First-principles data

We ran GGA-PBEsol on YAlO3 [R-3c] (+0.75% biaxial strain in the (0001) plane) and found that its lowest optical phonon at the zone centre (negative if imaginary) is 38.30 cm⁻¹.
We ran GGA-PBE on trigonal Ru$_{2}$NiGe$_{2}$Si [P3m1] (pressure: 9 GPa) and found that its density of states within about 0.2 eV of the Fermi level is 0.949 states/eV per atom.
We ran WC on orthorhombic K$_{2}$Ta$_{2}$P$_{3}$Cl$_{3}$ [Amm2] and found that its density of states within about 0.2 eV of the Fermi level is 0.364 states/eV per atom.
When ε-TaN [P$\bar{6}$2m] ((0001)-plane biaxial strain: -1%) is calculated with GGA-PBEsol, the strain normal to the (0001) plane is 0.520 %.